Simulation summary

At the r²SCAN level, O at the Σ5 (310)[001] symmetric tilt grain boundary in fcc Ir (most stable interstitial site, one solute atom per 0.94 nm²) (remark: this method missed its lab check) shows a ΔE_seg (bulk Ir substitutional reference, negative = exothermic segregation) of -1.35 eV.